Task: estimate the r²SCAN+rVV10 result for calcium indium sulfide (Cccm, no. 66).
Answer: theoretical E_g 2.58 eV
When CaIn2S4 (Fd-3m) is measured, the optical gap is 2.03 eV (powder, direct, hydrothermal microspheres, UV-Vis DRS Tauc plot).